Simulation summary

[GGA-PBEsol] Cu₂InAlO₄ [C2/m, #12]: E_form = -1.60 eV per atom
[LDA] ZnSnO₃ (001) surface [C2/m, #12], film thickness 11.6 Å: ionisation energy = 8.06 eV
[GGA-PBE] SrCaRu2O6 [Amm2], neutral O vacancy (site 4 of 4), 30-atom cell: electronic DOS in a window of about ±0.4 eV centered on the Fermi energy = 0.664 states/eV per atom
[LAK] CdAlGaSe4 [I-4]: mixing enthalpy with respect to I4̄ CdGa₂Se₄ and I4̄ CdAl₂Se₄ = 0.529 meV atom⁻¹
[GGA-PBEsol] ordered Ga₀.₅Al₀.₅As (112̄0) surface [P3m1, #156], film thickness 8.0 Å: ionisation energy = 5.38 eV
[GGA-PBE] Ge2PBr [Pmn21], sheet, 2 layers: electron affinity = 4.30 eV
[GGA-PBEsol] Rb2CdCl4 [I4/mmm], (100) surface, 13.0 Å film: electron affinity = 3.10 eV
[PET-OMat-S (machine-learned potential)] HgCdSTe (112̄0) surface [R3m, #160], film thickness 6.7 Å: surface formation energy = 0.17 J/m2
[GGA-PBE] ZrTaS₄ [P2/m, #10]: calculated band-gap energy = 0.00 eV
[GGA-PBE] Ni [Fm-3m], (001) surface, 3.5 Å film: electronic DOS in a window of about ±0.2 eV centered on the Fermi energy = 1.678 states/eV per atom, spin polarization near the Fermi level = -78.74 %, maximum site-projected spin moment = 0.768 μ_B
[GGA-PBEsol] ordered In₀.₄Al₀.₆As [Imm2, #44]: lowest ω_opt(Γ) (< 0 if imaginary) = 45.15 cm^-1
[PET-MAD-S 1.6 (machine-learned potential)] Zn₂CdF₂Br₄ [I4/mmm, #139]: V/N = 24.5 Å³ per atom